First-principles data

[r²SCAN] Ga6Se3S2 (space group R-3m): formation enthalpy = -0.37 eV atom⁻¹
[r2SCAN+SOC] Sc4LiCu2Zn (space group R-3m): formation enthalpy = -0.20 eV atom⁻¹
[HSE] tetragonal WZr4 (space group I4/m): formation enthalpy = 0.11 eV atom⁻¹
[GGA-PBEsol] In2CS (space group P-4m2): formation enthalpy = 0.19 eV atom⁻¹